DFT results

r²SCAN predicts that Li3Mn2PuSe6 [C2/m] has a ΔH_f of -1.3 eV/atom.